Computed values

Crystal, System, Functional, Remark, NQCC C_Q for ¹⁷O [MHz]
melt-quenched amorphous InGaZnO4 (quench rate 270 K/ps), "O atom (bonded to 1 In, 1 Ga and 2 Zn; 3.62 Å from the defect) at interstitial H (charge +1; as a hydroxyl; nearest metals Zn at 2.3 Å, In at 2.6 Å, Ga at 2.6 Å, Zn at 2.7 Å and In at 3.0 Å)", HSE06 on r²SCAN geometries, such values missed their lab check; a learned potential made the glass, 2.99